First-principles data

amorphous Ga-Zn-O with Ga:Zn = 5:1, O atom (bonded to 3 Ga; to 2 Ga and 1 Zn without the defect; 3.33 Å from the defect) at an O vacancy with two H 2.7 and 4.2 Å away (charge +2; as one H on metal and a hydroxyl; the missing O was bonded to 3 Ga; the metals nearest to the vacant site are Ga at 2.0 Å, Ga at 2.1 Å, Ga at 2.4 Å, Ga at 2.8 Å and Ga at 3.4 Å) | HSE06 on r²SCAN geometries (remark: such values missed their lab check; a learned potential made the glass) | quadrupole coupling C_Q of ¹⁷O: 5.37 MHz
aqueous conversion of [WO3(C2H4NO2)(C2H5NO2)]⁻ (distorted octahedral, singlet, ligand bound by 1 amine N and 2 carboxyl O, protonated at amine N) to [WO2(C2H4NO2)(C2H5NO2)(OH)2]⁻ (octahedral, singlet, ligand bound by 1 amine N and 1 carboxyl O, protonated at amine N), balanced by liquid water; ligand, in any protonation state: glycinate | PBE0-D3(BJ)/SMD//B3LYP-D4 with no outer waters (remark: not checked against measurements) | standard Gibbs energy change at 25 °C: 20.0 kJ/mol
F-43m InSb host with selenium incorporated at 3.12% of the antimony lattice positions (4.5×10²⁰ cm⁻³), periodic dopant array, charge state q = 0, cell fixed to the undoped r2SCAN+rVV10 lattice, no SOC | HSE06 on r²SCAN geometries (remark: this method missed its lab check) | calculated change in the band gap (undoped host with as many electrons in jellium): -0.012 eV
c-indium sesquioxide, pair made of a substitutional N impurity at the O site and a substitutional Ga impurity at the In site, charge 0, spin 1/2, on the In site with 6 O at a mean 2.19 Å, about C1 symmetry, nucleus: In with 5 O at 2.10 to 2.22 Å and 1 N at 2.49 Å, 2.49 Å from the atom with the most spin | r²SCAN on HSE06 geometries (remark: the isotropic part lacks core polarization) | isotropic ¹¹⁵In hyperfine coupling a: -224 MHz | axial ¹¹⁵In hyperfine coupling b (A∥ = a + 2b): 11.9 MHz
the reaction CH2CCH* → CHCCH* + H* on Rh(100) | rev-vdW-DF2 (remark: not checked against measurements) | reaction energy (each species adsorbed separately): 0.21 eV
β-Si3N4(0001) slab with 6.0 F and 6.0 NH per nm² on its surface, Hf atom (in C11H13Hf; bonded to 11 C, and to F of the surface) of reacted HfCp2Me2 (split into C11H13FHf (with F from the slab, with no bond to the surface) and CH3 (on Si)), surface coverage 0.67 nm⁻² | r²SCAN ΔSCF on r²SCAN+rVV10 geometries (remark: its lab check passed, but had no case like this; its calibration, in a metal, may not carry over; other products may be lower; less sure for a transition metal in a compound) | core-level Hf 4f7/2 binding energy (from the vacuum level of the adsorbate-free surface, calibrated to one measured line): 21.45 eV
Sr single atom on free-standing 1H-phase MoS2 monolayer with one Nb dopant occupying one Mo site, adsorbed state, relaxed | r²SCAN+rVV10 | Bader charge of Sr: 1.58 e | shortest Sr-S distance: 2.77 Å | shortest Sr-Nb distance: 3.56 Å
(101) surface of α-cristobalite SiO2 with 4.9 Q³ silanols/nm², band of the wag of CH2 bonded to C and Si (mixed with the rock of CH3 bonded to C; one mode per cell) at the reacting site after the step O-H* + Si(nPr)Cl3 → O-Si(nPr)Cl2* + HCl, 1.6 nm² supercell | PBEsol (remark: not checked against measurements; the product may have lower forms; rough, from few k-points) | infrared intensity (per cell, summed over both in-plane directions): 6.8 km/mol
clean AlN(10-10), C atom (bonded to 3 H and C; one of 3 alike) of intact adsorbed GaEt3, surface coverage 1.08 nm⁻² | r²SCAN ΔSCF on r²SCAN+rVV10 geometries (remark: its lab check passed, but had no case like this; at best metastable, as a reacted form is lower) | core-level C 1s binding energy (from the vacuum level of the adsorbate-free surface, calibrated to one measured line): 290.16 eV
amorphous In-Zn-O with In:Zn = 2:1, O atom (bonded to 3 In; 3.44 Å from the defect) at an O vacancy holding one H (charge +1; as H on metal; the missing O was bonded to 3 In; nearest metals In at 2.0 Å, In at 2.3 Å, In at 2.4 Å, In at 3.1 Å and In at 3.2 Å) | r²SCAN (remark: not checked against measurements; a learned potential made the glass; the structure isn't a minimum in HSE06; without the cell's charged background, about 0.2 eV higher per unit of positive charge; with the core hole its sign may differ) | initial-state O 1s binding-energy shift (relative to its element's mean in the defect-free film): 0.27 eV | initial-state O 1s binding-energy shift (relative to the same atom without the defect): 0.04 eV
tetragonal CNTi2 (No. 141), Os interstitial migration, ordered alloy | RPBE on r²SCAN geometries (remark: not checked against measurements) | migration barrier (along [100]): 0.91 eV | migration barrier (in all three dimensions): 1.29 eV | solution energy at the highest saddle (against bulk Os): 10.33 eV
shorted capacitor of wurtzite AlN (0001) on Pt(111) and under Ti-ended TiN(111), 8 cation planes thick, fcc Pt and rock-salt TiN strained to fit the film, abrupt single-domain model, polarized toward the top interface | RPBE on r²SCAN+rVV10 geometries (remark: not checked against measurements; an electrode reconstructed) | out-of-plane electric field in the film (negative if it opposes the polarization): -4.5 MV/cm
cubic Al3InP4 (No. 215), substitutional K impurity at the In site, ordered alloy | r²SCAN | distance from the K atom to its nearest neighbour, P (charge +3): 3.03 Å | displacement of the K atom from the lattice site (charge +3): 0.95 Å | distance from the K atom to its nearest neighbour, P (charge 0): 2.80 Å | displacement of the K atom from the lattice site (charge 0): 0.58 Å | distance from the K atom to its nearest neighbour, P (charge -1): 2.74 Å | displacement of the K atom from the lattice site (charge -1): 0.45 Å
P-4m2 phase of GaAlAs2 in which carbon substitutes for 12.5% of the aluminum atoms (1.4×10²¹ dopants per cm³), chemically ordered alloy, ordered neutral dopants, lattice constants fixed at pristine r2SCAN values, dopant site symmetry -42m | r²SCAN (remark: not checked against measurements) | mean nearest-neighbor distance of C: 2.167 Å | displacement of C from the lattice site: 0.00 Å | magnetic moment per dopant: 0.16 μB | mean nearest-neighbor distance of the replaced atom in the undoped host: 2.454 Å
amorphous-phase AlF3, ligand transfer F* + B(CH3)3 → CH3* + BF(CH3)2, which hands CH3 to a top Al atom (originally bonded to 5 F), surface unit cell of 1.39 nm² | r²SCAN+rVV10 (remark: this method missed its lab check on barriers; a higher saddle may lie on the way; one site of one small amorphous model) | activation barrier (from the adsorbed state): 1.02 eV | transition-state energy (relative to the separated reactants): 0.38 eV | reverse barrier (from the adsorbed products): 0.47 eV | overall barrier (largest rise from any state to a later one, desorption included): 1.02 eV
monoclinic (P21/c) ZrO2 with V on 6.25% of cation sites and N on 3.12% of anion sites, zero pressure, one Zr30V2O62N2 SQS | r²SCAN+rVV10 | effective coordination number of V: 3.1 | mean bond length of V: 1.771 Å | effective coordination number of Zr: 6.7 | mean bond length of Zr: 2.141 Å | effective coordination number of O: 3.4 | mean bond length of O: 2.131 Å